Computed values

CaScCu2Ge2 in P-3m1 by MS-PBEl -> DOS within ~0.4 eV of EF 0.347 states/eV per atom
hexagonal IrSrO3 in P6_3mc, No. 186 by vdW-DF-cx (remark: doubtful: it includes the strain energy of another functional's geometry) -> E_f -1.85 eV/atom
Tl4CdHgSe4 in P2/m by DFT-r2SCAN -> Hill shear modulus 4.89 GPa, VRH Young's modulus 13.28 GPa, mixing energy relative to Tl2HgSe2 and Tl2CdSe2 in the Pbam structure 0.112 meV/atom, VRH Poisson's ratio 0.359, polycrystalline longitudinal sound velocity 1.696 km s⁻¹, polycrystalline transverse sound velocity 0.796 km s⁻¹
monoclinic Co2MnScC in P2/m, No. 10, Fe-on-Co substitution, 1 in every 12 substituted by PET-OMat-S (machine-learned potential) -> substitution energy E_sub 0.12 eV
orthorhombic NiRhNb(010) slab in Amm2, No. 38, 5.4 Å thick by HSEsol -> calculated energy band gap 0.00 eV
MnS2 in Pm, neutral Cu interstitial, 24-atom cell by PBEsol+DMFT -> max. long-lived d moment (PM state) 3.000 Bohr magnetons, maximum instantaneous local moment of a d shell 3.270 Bohr magnetons
tetragonal Rh3Nb2Mg in P4/mmm, No. 123 by DFT-r2SCAN -> E_f -0.49 eV/atom
monoclinic Al2In2SSe3 in Pm, No. 6 by mTASK -> electron band mass 0.43 m₀